Relaxed structures from a DFT study of HCOOH adsorbed on Ir(111) precovered with 3.1 acac per nm²

They can include metastable forms and reference structures, such as a clean host or a free molecule. Learned potentials proposed many of the starting structures, and made any amorphous part.

A slab (C26H37Ir150O12), relaxed in rev-vdW-DF2 with the first 100 atoms held:
225
Lattice="13.643 0 0 -6.8215 11.8152 0 0 0 32.5" pbc="T T F"
Ir 1.364 0.788 6
Ir 4.093 0.788 6
Ir 6.821 0.788 6
Ir 9.55 0.788 6
Ir 12.279 0.788 6
Ir 0 3.151 6
Ir 2.729 3.151 6
Ir 5.457 3.151 6
Ir 8.186 3.151 6
Ir 10.914 3.151 6
Ir -1.364 5.514 6
Ir 1.364 5.514 6
Ir 4.093 5.514 6
Ir 6.822 5.514 6
Ir 9.55 5.514 6
Ir -2.729 7.877 6
Ir 0 7.877 6
Ir 2.729 7.877 6
Ir 5.457 7.877 6
Ir 8.186 7.877 6
Ir -4.093 10.24 6
Ir -1.364 10.24 6
Ir 1.364 10.24 6
Ir 4.093 10.24 6
Ir 6.822 10.24 6
Ir 0 0 8.228
Ir 2.729 0 8.228
Ir 5.457 0 8.228
Ir 8.186 0 8.228
Ir 10.914 0 8.228
Ir -1.364 2.363 8.228
Ir 1.364 2.363 8.228
Ir 4.093 2.363 8.228
Ir 6.822 2.363 8.228
Ir 9.55 2.363 8.228
Ir -2.729 4.726 8.228
Ir 0 4.726 8.228
Ir 2.729 4.726 8.228
Ir 5.457 4.726 8.228
Ir 8.186 4.726 8.228
Ir -4.093 7.089 8.228
Ir -1.364 7.089 8.228
Ir 1.364 7.089 8.228
Ir 4.093 7.089 8.228
Ir 6.821 7.089 8.228
Ir -5.457 9.452 8.228
Ir -2.729 9.452 8.228
Ir 0 9.452 8.228
Ir 2.729 9.452 8.228
Ir 5.457 9.452 8.228
Ir 0 1.575 10.456
Ir 2.729 1.575 10.456
Ir 5.457 1.575 10.456
Ir 8.186 1.575 10.456
Ir 10.914 1.575 10.456
Ir -1.364 3.938 10.456
Ir 1.364 3.938 10.456
Ir 4.093 3.938 10.456
Ir 6.822 3.938 10.456
Ir 9.55 3.938 10.456
Ir -2.729 6.301 10.456
Ir 0 6.301 10.456
Ir 2.729 6.301 10.456
Ir 5.457 6.301 10.456
Ir 8.186 6.301 10.456
Ir -4.093 8.665 10.456
Ir -1.364 8.665 10.456
Ir 1.364 8.665 10.456
Ir 4.093 8.665 10.456
Ir 6.821 8.665 10.456
Ir -5.457 11.027 10.456
Ir -2.729 11.027 10.456
Ir 0 11.027 10.456
Ir 2.729 11.027 10.456
Ir 5.457 11.027 10.456
Ir 1.364 0.788 12.684
Ir 4.093 0.788 12.684
Ir 6.821 0.788 12.684
Ir 9.55 0.788 12.684
Ir 12.279 0.788 12.684
Ir 0 3.151 12.684
Ir 2.729 3.151 12.684
Ir 5.457 3.151 12.684
Ir 8.186 3.151 12.684
Ir 10.914 3.151 12.684
Ir -1.364 5.514 12.684
Ir 1.364 5.514 12.684
Ir 4.093 5.514 12.684
Ir 6.822 5.514 12.684
Ir 9.55 5.514 12.684
Ir -2.729 7.877 12.684
Ir 0 7.877 12.684
Ir 2.729 7.877 12.684
Ir 5.457 7.877 12.684
Ir 8.186 7.877 12.684
Ir -4.093 10.24 12.684
Ir -1.364 10.24 12.684
Ir 1.364 10.24 12.684
Ir 4.093 10.24 12.684
Ir 6.822 10.24 12.684
Ir 5.459 0.019 14.892
Ir 8.188 0.006 14.898
Ir 10.903 0.019 14.938
Ir 1.348 2.354 14.878
Ir 4.101 2.376 14.907
Ir 6.816 2.39 14.92
Ir 9.545 2.368 14.899
Ir 12.274 2.355 14.901
Ir 0.004 4.737 14.896
Ir 2.733 4.729 14.91
Ir 5.458 4.729 14.912
Ir 8.187 4.737 14.947
Ir 10.904 4.716 14.909
Ir -4.091 7.089 14.923
Ir -1.357 7.077 14.88
Ir 1.359 7.094 14.898
Ir 4.071 7.095 14.929
Ir 6.829 7.117 14.946
Ir -2.734 9.438 14.888
Ir -0.005 9.45 14.881
Ir 5.426 9.442 14.943
Ir 2.72 9.48 14.941
Ir -4.109 11.804 14.89
Ir 6.813 11.806 14.9
Ir -5.454 9.448 14.966
Ir 2.728 1.575 17.03
Ir 1.35 3.884 17.047
Ir -1.369 8.648 17.045
Ir -2.702 11.022 17.032
Ir -0.027 11 17.041
Ir 5.461 1.536 17.119
Ir 8.168 1.574 17.084
Ir 10.982 1.614 17.084
Ir -1.318 3.954 17.064
Ir 6.832 3.953 17.11
Ir 2.738 6.225 17.083
Ir -2.667 6.27 17.075
Ir 5.453 6.327 17.053
Ir 8.23 6.301 17.139
Ir 4.03 8.641 17.146
Ir 1.31 8.688 17.122
Ir 6.786 8.679 17.146
Ir 5.446 11.028 17.085
Ir -5.386 11.051 17.096
Ir 2.7 11.066 17.136
Ir 0.035 1.526 17.218
Ir 4.09 3.912 17.178
Ir 9.576 3.897 17.217
Ir 0.028 6.313 17.221
Ir -4.044 8.65 17.206
O 2.26 6.036 19.047
C 0.152 0.469 19.145
C 8.499 1.826 19.128
O 10.868 2.072 19.058
C 9.703 2.812 19.145
C 1.018 6.651 19.139
C 5.773 11.291 19.13
O -5.495 11.541 19.091
O 6.541 4.145 19.219
O 8.261 6.475 19.242
C 1.26 8.191 19.161
O 5.271 1.514 19.261
C 4.176 3.653 19.321
C -4.179 8.581 19.347
O 3.663 8.628 19.276
O 6.573 8.996 19.268
O 2.511 11.357 19.273
C 5.348 4.54 19.485
H -4.873 9.428 19.511
H 7.636 2.295 19.622
H -3.132 11.035 19.583
H 4.907 11.763 19.62
H 0.431 8.686 19.691
C 8.838 0.56 19.821
C 4.475 2.307 19.826
H 3.282 4.093 19.78
C 2.553 8.494 19.844
C 6.128 10.029 19.826
C 8.807 7.369 19.919
H 5.904 6.566 19.989
C -2.916 8.92 20.045
H 0.989 2.201 20.124
H 10.578 4.513 20.142
H 0.165 4.936 20.095
H -1.489 10.536 20.142
H 4.151 6.182 20.196
C 0.162 1.491 20.269
H -0.785 2.047 20.286
C 9.751 3.803 20.293
C 5.175 5.801 20.286
C 0.2 6.024 20.253
H -0.822 6.416 20.269
C -2.568 10.366 20.251
H 8.804 4.353 20.362
O -2.218 8.033 20.577
H 2.974 1.299 20.926
C 3.89 1.878 21.139
H 0.301 0.984 21.245
H 9.932 3.263 21.243
H 0.671 6.217 21.237
C 8.569 0.472 21.292
H 5.36 5.534 21.346
C 2.536 8.569 21.341
C 6.053 9.993 21.326
H -2.837 10.613 21.295
H 7.519 0.163 21.436
C 8.731 7.2 21.412
H 4.59 1.216 21.667
H 7.83 6.634 21.678
H 9.615 6.63 21.741
H 2.312 7.562 21.736
H 3.502 8.902 21.738
H 6.017 8.96 21.696
H 1.725 9.229 21.681
H 6.964 10.48 21.717
H 5.194 10.572 21.693
H 8.695 1.449 21.777
H 3.615 2.736 21.766
H 2.382 11.531 21.77
H 8.751 8.168 21.931
H -1.475 8.19 21.987
O -0.285 10.138 22.819
O -1.229 8.078 22.975
C -0.601 9.143 23.447
H -0.381 9.016 24.528

A slab (C26H37Ir150O12), relaxed in rev-vdW-DF2 with the first 100 atoms held:
225
Lattice="13.643 0 0 -6.8215 11.8152 0 0 0 32.5" pbc="T T F"
Ir 1.364 0.788 6
Ir 4.093 0.788 6
Ir 6.821 0.788 6
Ir 9.55 0.788 6
Ir 12.279 0.788 6
Ir 0 3.151 6
Ir 2.729 3.151 6
Ir 5.457 3.151 6
Ir 8.186 3.151 6
Ir 10.914 3.151 6
Ir -1.364 5.514 6
Ir 1.364 5.514 6
Ir 4.093 5.514 6
Ir 6.822 5.514 6
Ir 9.55 5.514 6
Ir -2.729 7.877 6
Ir 0 7.877 6
Ir 2.729 7.877 6
Ir 5.457 7.877 6
Ir 8.186 7.877 6
Ir -4.093 10.24 6
Ir -1.364 10.24 6
Ir 1.364 10.24 6
Ir 4.093 10.24 6
Ir 6.822 10.24 6
Ir 0 0 8.228
Ir 2.729 0 8.228
Ir 5.457 0 8.228
Ir 8.186 0 8.228
Ir 10.914 0 8.228
Ir -1.364 2.363 8.228
Ir 1.364 2.363 8.228
Ir 4.093 2.363 8.228
Ir 6.822 2.363 8.228
Ir 9.55 2.363 8.228
Ir -2.729 4.726 8.228
Ir 0 4.726 8.228
Ir 2.729 4.726 8.228
Ir 5.457 4.726 8.228
Ir 8.186 4.726 8.228
Ir -4.093 7.089 8.228
Ir -1.364 7.089 8.228
Ir 1.364 7.089 8.228
Ir 4.093 7.089 8.228
Ir 6.821 7.089 8.228
Ir -5.457 9.452 8.228
Ir -2.729 9.452 8.228
Ir 0 9.452 8.228
Ir 2.729 9.452 8.228
Ir 5.457 9.452 8.228
Ir 0 1.575 10.456
Ir 2.729 1.575 10.456
Ir 5.457 1.575 10.456
Ir 8.186 1.575 10.456
Ir 10.914 1.575 10.456
Ir -1.364 3.938 10.456
Ir 1.364 3.938 10.456
Ir 4.093 3.938 10.456
Ir 6.822 3.938 10.456
Ir 9.55 3.938 10.456
Ir -2.729 6.301 10.456
Ir 0 6.301 10.456
Ir 2.729 6.301 10.456
Ir 5.457 6.301 10.456
Ir 8.186 6.301 10.456
Ir -4.093 8.665 10.456
Ir -1.364 8.665 10.456
Ir 1.364 8.665 10.456
Ir 4.093 8.665 10.456
Ir 6.821 8.665 10.456
Ir -5.457 11.027 10.456
Ir -2.729 11.027 10.456
Ir 0 11.027 10.456
Ir 2.729 11.027 10.456
Ir 5.457 11.027 10.456
Ir 1.364 0.788 12.684
Ir 4.093 0.788 12.684
Ir 6.821 0.788 12.684
Ir 9.55 0.788 12.684
Ir 12.279 0.788 12.684
Ir 0 3.151 12.684
Ir 2.729 3.151 12.684
Ir 5.457 3.151 12.684
Ir 8.186 3.151 12.684
Ir 10.914 3.151 12.684
Ir -1.364 5.514 12.684
Ir 1.364 5.514 12.684
Ir 4.093 5.514 12.684
Ir 6.822 5.514 12.684
Ir 9.55 5.514 12.684
Ir -2.729 7.877 12.684
Ir 0 7.877 12.684
Ir 2.729 7.877 12.684
Ir 5.457 7.877 12.684
Ir 8.186 7.877 12.684
Ir -4.093 10.24 12.684
Ir -1.364 10.24 12.684
Ir 1.364 10.24 12.684
Ir 4.093 10.24 12.684
Ir 6.822 10.24 12.684
Ir 5.459 0.015 14.893
Ir 8.19 0.012 14.908
Ir 10.901 0.012 14.931
Ir 1.349 2.353 14.879
Ir 4.101 2.376 14.908
Ir 6.816 2.381 14.931
Ir 9.546 2.361 14.906
Ir 12.278 2.352 14.907
Ir -2.727 4.723 14.891
Ir 0.009 4.737 14.892
Ir 2.742 4.719 14.921
Ir 5.453 4.726 14.903
Ir 8.173 4.735 14.936
Ir -4.095 7.095 14.92
Ir -1.354 7.082 14.875
Ir 1.357 7.09 14.893
Ir 4.066 7.089 14.925
Ir 6.826 7.12 14.938
Ir -2.738 9.437 14.888
Ir -0.005 9.448 14.881
Ir 5.425 9.441 14.94
Ir 2.718 9.469 14.929
Ir -4.109 11.807 14.895
Ir 6.811 11.808 14.903
Ir -5.455 9.45 14.966
Ir 2.724 1.579 17.033
Ir 1.343 3.881 17.049
Ir 5.458 6.332 17.041
Ir -1.372 8.649 17.043
Ir -2.707 11.01 17.034
Ir -0.032 10.995 17.041
Ir 5.452 1.518 17.122
Ir 8.189 1.579 17.121
Ir 10.945 1.608 17.1
Ir -1.335 3.943 17.071
Ir 6.834 3.934 17.113
Ir 9.582 3.969 17.066
Ir 2.73 6.221 17.078
Ir -2.667 6.273 17.068
Ir 8.215 6.301 17.13
Ir 4.029 8.638 17.139
Ir 1.309 8.677 17.119
Ir 6.784 8.686 17.137
Ir 2.711 11.046 17.128
Ir 5.441 11.031 17.089
Ir -5.388 11.053 17.099
Ir 0.022 1.528 17.238
Ir 0.014 6.308 17.211
Ir -4.055 8.642 17.221
Ir 4.107 3.927 17.28
O 2.226 6.003 19.031
O 6.435 3.97 19.144
C 0.994 6.637 19.132
C 5.77 11.276 19.134
O -5.496 11.531 19.097
C 0.149 0.456 19.155
O 10.775 1.9 19.224
O 8.206 6.429 19.229
C 1.27 8.171 19.153
O 5.229 1.404 19.266
C 8.387 1.607 19.256
C 5.185 4.407 19.282
O 3.677 8.58 19.263
O 6.565 8.98 19.261
O 2.414 11.155 19.287
C 4.041 3.471 19.371
C -4.236 8.541 19.36
C 9.624 2.389 19.498
H -4.861 9.436 19.545
H 5.727 6.483 19.629
H 4.901 11.737 19.625
H 7.524 2.125 19.688
H 0.458 8.682 19.696
H -2.996 10.88 19.676
C 8.502 0.235 19.784
C 4.382 2.142 19.842
H 3.161 3.918 19.847
C 2.573 8.429 19.839
C 6.119 10.01 19.823
C 8.689 7.35 19.916
C 5.066 5.706 20.045
H -1.372 10.188 19.995
H 0.991 2.179 20.146
H 0.132 4.935 20.102
H 4.034 6.064 20.073
C -2.961 8.746 20.081
H 8.616 4.149 20.234
H 10.421 4.256 20.21
C 0.163 1.469 20.288
H -0.781 2.027 20.316
C 0.184 6.023 20.257
H -0.831 6.428 20.285
C -2.436 10.14 20.266
C 9.556 3.602 20.384
O -2.391 7.788 20.643
H 6.689 0.191 20.869
H 2.956 0.978 20.888
C 0.925 11.752 21.04
C 3.796 1.652 21.133
H 5.415 5.49 21.075
H 0.675 6.213 21.232
H 0.306 0.953 21.259
C 2.601 8.388 21.34
C 6.023 9.964 21.322
H -2.514 10.382 21.342
H 1.009 10.707 21.349
H 9.586 3.252 21.436
C 8.504 7.216 21.403
H 7.514 6.788 21.611
H 2.792 7.34 21.636
H 4.54 1.069 21.693
H 3.412 2.475 21.749
H 5.956 8.931 21.684
H 3.417 9.005 21.736
H 6.94 10.426 21.73
H 5.173 10.561 21.68
H 9.269 6.525 21.789
H 1.643 8.686 21.781
H 8.099 0.593 21.854
H 8.628 8.176 21.92
H -1.76 7.782 22.117
O -1.613 7.591 23.111
O -0.24 9.398 23.074
C -0.788 8.476 23.65
H -0.65 8.269 24.732

A slab (C26H37Ir150O12), relaxed in rev-vdW-DF2 with the first 100 atoms held:
225
Lattice="13.643 0 0 -6.8215 11.8152 0 0 0 32.5" pbc="T T F"
Ir 1.364 0.788 6
Ir 4.093 0.788 6
Ir 6.821 0.788 6
Ir 9.55 0.788 6
Ir 12.279 0.788 6
Ir 0 3.151 6
Ir 2.729 3.151 6
Ir 5.457 3.151 6
Ir 8.186 3.151 6
Ir 10.914 3.151 6
Ir -1.364 5.514 6
Ir 1.364 5.514 6
Ir 4.093 5.514 6
Ir 6.822 5.514 6
Ir 9.55 5.514 6
Ir -2.729 7.877 6
Ir 0 7.877 6
Ir 2.729 7.877 6
Ir 5.457 7.877 6
Ir 8.186 7.877 6
Ir -4.093 10.24 6
Ir -1.364 10.24 6
Ir 1.364 10.24 6
Ir 4.093 10.24 6
Ir 6.822 10.24 6
Ir 0 0 8.228
Ir 2.729 0 8.228
Ir 5.457 0 8.228
Ir 8.186 0 8.228
Ir 10.914 0 8.228
Ir -1.364 2.363 8.228
Ir 1.364 2.363 8.228
Ir 4.093 2.363 8.228
Ir 6.822 2.363 8.228
Ir 9.55 2.363 8.228
Ir -2.729 4.726 8.228
Ir 0 4.726 8.228
Ir 2.729 4.726 8.228
Ir 5.457 4.726 8.228
Ir 8.186 4.726 8.228
Ir -4.093 7.089 8.228
Ir -1.364 7.089 8.228
Ir 1.364 7.089 8.228
Ir 4.093 7.089 8.228
Ir 6.821 7.089 8.228
Ir -5.457 9.452 8.228
Ir -2.729 9.452 8.228
Ir 0 9.452 8.228
Ir 2.729 9.452 8.228
Ir 5.457 9.452 8.228
Ir 0 1.575 10.456
Ir 2.729 1.575 10.456
Ir 5.457 1.575 10.456
Ir 8.186 1.575 10.456
Ir 10.914 1.575 10.456
Ir -1.364 3.938 10.456
Ir 1.364 3.938 10.456
Ir 4.093 3.938 10.456
Ir 6.822 3.938 10.456
Ir 9.55 3.938 10.456
Ir -2.729 6.301 10.456
Ir 0 6.301 10.456
Ir 2.729 6.301 10.456
Ir 5.457 6.301 10.456
Ir 8.186 6.301 10.456
Ir -4.093 8.665 10.456
Ir -1.364 8.665 10.456
Ir 1.364 8.665 10.456
Ir 4.093 8.665 10.456
Ir 6.821 8.665 10.456
Ir -5.457 11.027 10.456
Ir -2.729 11.027 10.456
Ir 0 11.027 10.456
Ir 2.729 11.027 10.456
Ir 5.457 11.027 10.456
Ir 1.364 0.788 12.684
Ir 4.093 0.788 12.684
Ir 6.821 0.788 12.684
Ir 9.55 0.788 12.684
Ir 12.279 0.788 12.684
Ir 0 3.151 12.684
Ir 2.729 3.151 12.684
Ir 5.457 3.151 12.684
Ir 8.186 3.151 12.684
Ir 10.914 3.151 12.684
Ir -1.364 5.514 12.684
Ir 1.364 5.514 12.684
Ir 4.093 5.514 12.684
Ir 6.822 5.514 12.684
Ir 9.55 5.514 12.684
Ir -2.729 7.877 12.684
Ir 0 7.877 12.684
Ir 2.729 7.877 12.684
Ir 5.457 7.877 12.684
Ir 8.186 7.877 12.684
Ir -4.093 10.24 12.684
Ir -1.364 10.24 12.684
Ir 1.364 10.24 12.684
Ir 4.093 10.24 12.684
Ir 6.822 10.24 12.684
Ir 5.459 0.014 14.896
Ir 8.194 0.012 14.904
Ir 10.902 0.006 14.927
Ir 1.345 2.355 14.884
Ir 4.094 2.374 14.905
Ir 6.814 2.358 14.913
Ir 9.552 2.358 14.908
Ir 12.274 2.355 14.906
Ir -2.717 4.743 14.917
Ir 0.01 4.739 14.895
Ir 2.737 4.722 14.921
Ir 5.451 4.723 14.901
Ir 8.187 4.73 14.872
Ir -4.087 7.101 14.916
Ir -1.362 7.088 14.934
Ir 1.361 7.086 14.898
Ir 4.071 7.087 14.935
Ir 6.819 7.126 14.917
Ir -2.734 9.441 14.904
Ir -0.016 9.444 14.899
Ir 5.43 9.44 14.944
Ir 2.723 9.465 14.923
Ir 8.175 9.464 14.947
Ir -4.111 11.808 14.886
Ir 6.809 11.81 14.901
Ir 2.729 1.582 17.032
Ir -0.021 11.019 17.038
Ir -2.71 11.054 17.04
Ir 5.461 1.558 17.134
Ir 8.183 1.596 17.144
Ir 10.94 1.602 17.095
Ir -1.324 3.928 17.072
Ir 1.347 3.882 17.057
Ir 6.855 3.96 17.055
Ir 9.543 3.974 17.057
Ir 2.745 6.214 17.095
Ir -2.702 6.266 17.147
Ir 5.49 6.295 17.059
Ir 8.17 6.27 17.059
Ir -4.088 8.646 17.139
Ir 4.054 8.634 17.137
Ir -1.354 8.667 17.102
Ir 1.343 8.678 17.093
Ir 6.809 8.656 17.147
Ir 2.72 11.044 17.118
Ir 5.449 11.024 17.093
Ir -5.386 11.056 17.097
Ir 0.011 1.534 17.235
Ir 4.141 3.923 17.202
Ir 0.049 6.295 17.204
O 2.223 6.02 19.059
C 1.012 6.694 19.137
C 1.322 8.219 19.128
C 5.791 11.245 19.14
O -5.494 11.557 19.083
C 0.14 0.461 19.152
O 10.781 1.775 19.232
O -1.554 8.939 19.249
O 5.146 1.519 19.276
C 8.38 1.561 19.307
O -3.018 6.324 19.29
C -3.934 8.558 19.276
O 3.723 8.626 19.25
O 6.653 8.967 19.261
O 2.414 11.121 19.273
C 4.245 3.759 19.354
C 9.655 2.254 19.578
H 0.51 8.753 19.64
C -2.715 9.342 19.578
H 4.907 11.666 19.641
C 8.418 0.156 19.733
H 3.279 4.176 19.689
H -4.804 9.043 19.731
H 7.544 2.101 19.762
C -3.776 7.185 19.798
C 2.611 8.498 19.817
C 6.206 9.994 19.827
C 4.462 2.381 19.867
H 4.137 6.364 19.932
C 5.338 4.572 19.966
H 5.911 6.642 19.981
H 0.964 2.196 20.132
H -0.037 5.099 20.137
C 0.152 1.471 20.288
H -0.801 2.013 20.331
O 6.413 4.034 20.321
H 8.766 4.061 20.3
C 5.085 6.003 20.332
C 0.162 6.171 20.281
H -0.794 6.706 20.331
H -3.797 11.029 20.335
H -2.005 11.211 20.335
H 10.568 4.019 20.372
C 9.647 3.437 20.493
C -2.836 10.518 20.494
H 0.25 10.586 20.668
H 8.09 6.606 20.791
C 0.729 11.552 20.884
H 6.802 0.498 21.122
H 2.945 1.546 21.086
C 9.135 6.843 21.061
C 3.921 2.043 21.226
H 0.7 6.301 21.241
H 0.317 0.957 21.256
C 2.625 8.516 21.32
C 6.185 9.959 21.33
H 5.07 6.058 21.438
H 9.572 3.066 21.534
H -2.805 10.149 21.539
H 9.57 5.968 21.555
H 2.747 7.474 21.663
H 9.103 7.7 21.749
H 1.678 8.889 21.727
H 6.154 8.926 21.699
H 3.468 9.105 21.7
H 7.118 10.432 21.687
H 5.349 10.546 21.731
H 4.591 1.355 21.756
H 3.757 2.948 21.825
H 6.942 4.358 21.795
H 1.37 11.429 21.775
O 7.179 4.557 22.771
O 7.044 2.304 23.042
C 7.23 3.426 23.47
H 7.477 3.64 24.531

A slab (C25H35Ir150O10), relaxed in rev-vdW-DF2 with the first 100 atoms held:
220
Lattice="13.643 0 0 -6.8215 11.8152 0 0 0 32.5" pbc="T T F"
Ir 1.364 0.788 6
Ir 4.093 0.788 6
Ir 6.821 0.788 6
Ir 9.55 0.788 6
Ir 12.279 0.788 6
Ir 0 3.151 6
Ir 2.729 3.151 6
Ir 5.457 3.151 6
Ir 8.186 3.151 6
Ir 10.914 3.151 6
Ir -1.364 5.514 6
Ir 1.364 5.514 6
Ir 4.093 5.514 6
Ir 6.822 5.514 6
Ir 9.55 5.514 6
Ir -2.729 7.877 6
Ir 0 7.877 6
Ir 2.729 7.877 6
Ir 5.457 7.877 6
Ir 8.186 7.877 6
Ir -4.093 10.24 6
Ir -1.364 10.24 6
Ir 1.364 10.24 6
Ir 4.093 10.24 6
Ir 6.822 10.24 6
Ir 0 0 8.228
Ir 2.729 0 8.228
Ir 5.457 0 8.228
Ir 8.186 0 8.228
Ir 10.914 0 8.228
Ir -1.364 2.363 8.228
Ir 1.364 2.363 8.228
Ir 4.093 2.363 8.228
Ir 6.822 2.363 8.228
Ir 9.55 2.363 8.228
Ir -2.729 4.726 8.228
Ir 0 4.726 8.228
Ir 2.729 4.726 8.228
Ir 5.457 4.726 8.228
Ir 8.186 4.726 8.228
Ir -4.093 7.089 8.228
Ir -1.364 7.089 8.228
Ir 1.364 7.089 8.228
Ir 4.093 7.089 8.228
Ir 6.821 7.089 8.228
Ir -5.457 9.452 8.228
Ir -2.729 9.452 8.228
Ir 0 9.452 8.228
Ir 2.729 9.452 8.228
Ir 5.457 9.452 8.228
Ir 0 1.575 10.456
Ir 2.729 1.575 10.456
Ir 5.457 1.575 10.456
Ir 8.186 1.575 10.456
Ir 10.914 1.575 10.456
Ir -1.364 3.938 10.456
Ir 1.364 3.938 10.456
Ir 4.093 3.938 10.456
Ir 6.822 3.938 10.456
Ir 9.55 3.938 10.456
Ir -2.729 6.301 10.456
Ir 0 6.301 10.456
Ir 2.729 6.301 10.456
Ir 5.457 6.301 10.456
Ir 8.186 6.301 10.456
Ir -4.093 8.665 10.456
Ir -1.364 8.665 10.456
Ir 1.364 8.665 10.456
Ir 4.093 8.665 10.456
Ir 6.821 8.665 10.456
Ir -5.457 11.027 10.456
Ir -2.729 11.027 10.456
Ir 0 11.027 10.456
Ir 2.729 11.027 10.456
Ir 5.457 11.027 10.456
Ir 1.364 0.788 12.684
Ir 4.093 0.788 12.684
Ir 6.821 0.788 12.684
Ir 9.55 0.788 12.684
Ir 12.279 0.788 12.684
Ir 0 3.151 12.684
Ir 2.729 3.151 12.684
Ir 5.457 3.151 12.684
Ir 8.186 3.151 12.684
Ir 10.914 3.151 12.684
Ir -1.364 5.514 12.684
Ir 1.364 5.514 12.684
Ir 4.093 5.514 12.684
Ir 6.822 5.514 12.684
Ir 9.55 5.514 12.684
Ir -2.729 7.877 12.684
Ir 0 7.877 12.684
Ir 2.729 7.877 12.684
Ir 5.457 7.877 12.684
Ir 8.186 7.877 12.684
Ir -4.093 10.24 12.684
Ir -1.364 10.24 12.684
Ir 1.364 10.24 12.684
Ir 4.093 10.24 12.684
Ir 6.822 10.24 12.684
Ir 5.458 0.021 14.893
Ir 8.189 0.006 14.896
Ir 10.903 0.019 14.936
Ir 1.347 2.354 14.878
Ir 4.1 2.376 14.905
Ir 6.816 2.39 14.919
Ir 9.545 2.368 14.9
Ir 12.274 2.355 14.901
Ir 0.003 4.737 14.896
Ir 2.731 4.73 14.908
Ir 5.458 4.73 14.912
Ir 8.189 4.738 14.948
Ir 10.904 4.716 14.909
Ir -4.09 7.089 14.923
Ir -1.356 7.077 14.88
Ir 1.359 7.094 14.898
Ir 4.072 7.096 14.929
Ir 6.83 7.117 14.947
Ir -2.735 9.438 14.889
Ir -0.005 9.449 14.881
Ir 5.427 9.441 14.943
Ir 2.72 9.48 14.941
Ir -4.11 11.804 14.89
Ir 6.813 11.806 14.9
Ir -5.455 9.448 14.965
Ir 2.726 1.576 17.031
Ir 1.349 3.883 17.047
Ir -1.368 8.648 17.043
Ir -2.702 11.023 17.034
Ir -0.029 11 17.04
Ir 5.459 1.538 17.121
Ir 8.164 1.575 17.079
Ir 10.979 1.609 17.082
Ir -1.32 3.953 17.064
Ir 6.832 3.954 17.109
Ir 2.738 6.227 17.08
Ir -2.667 6.269 17.075
Ir 5.453 6.326 17.055
Ir 8.232 6.302 17.141
Ir 4.03 8.642 17.148
Ir 1.309 8.686 17.122
Ir 6.788 8.678 17.147
Ir 5.446 11.025 17.084
Ir -5.386 11.051 17.1
Ir 2.702 11.065 17.137
Ir 0.032 1.525 17.219
Ir 4.089 3.913 17.163
Ir 9.579 3.894 17.222
Ir 0.028 6.31 17.226
Ir -4.044 8.651 17.204
O 2.271 6.041 19.043
C 0.141 0.467 19.146
C 8.475 1.833 19.132
O 10.854 2.037 19.059
C 9.702 2.786 19.148
C 1.024 6.645 19.143
C 5.766 11.283 19.13
O -5.502 11.546 19.095
O 6.552 4.162 19.224
O 8.293 6.474 19.247
C 1.254 8.19 19.158
O 5.257 1.545 19.274
C 4.182 3.697 19.311
C -4.15 8.583 19.339
O 3.652 8.637 19.285
O 6.577 8.991 19.267
O 2.463 11.354 19.284
C 5.366 4.564 19.497
H -4.852 9.417 19.537
H 7.623 2.337 19.605
H -3.118 11.057 19.557
H 4.895 11.749 19.617
H 0.414 8.67 19.685
C 8.708 0.536 19.795
C 4.442 2.341 19.81
H 3.289 4.15 19.758
C 2.539 8.499 19.846
C 6.127 10.022 19.825
C 8.857 7.365 19.914
H 5.958 6.568 20.044
C -2.856 8.932 20.017
H 0.954 2.212 20.124
H 0.164 4.933 20.099
H 10.605 4.449 20.184
H 4.191 6.225 20.192
C -2.56 10.395 20.238
H -1.483 10.589 20.153
C 0.139 1.489 20.27
H -0.817 2.031 20.286
C 9.753 3.763 20.308
C 5.202 5.819 20.311
C 0.23 6.018 20.274
H -0.776 6.442 20.345
H 8.822 4.341 20.363
O -2.102 8.079 20.488
H 2.928 1.251 20.814
H 7.083 0.369 21.136
C 3.782 1.897 21.083
C 8.186 0.381 21.195
H 0.286 0.984 21.246
H 0.754 6.181 21.236
H 9.893 3.204 21.255
C 2.532 8.536 21.35
C 6.051 9.982 21.325
H -2.878 10.628 21.272
H 5.344 5.537 21.374
C 8.838 7.182 21.405
H 4.48 1.29 21.677
H 3.407 2.743 21.673
H 8.018 6.514 21.697
H -3.845 6.729 21.701
H 2.665 7.5 21.708
H 1.568 8.892 21.736
H 5.991 8.948 21.69
H 3.36 9.143 21.737
H 6.975 10.444 21.717
H 5.208 10.58 21.695
H 1.714 11.267 21.658
H 8.463 1.251 21.81
H 8.761 8.148 21.924
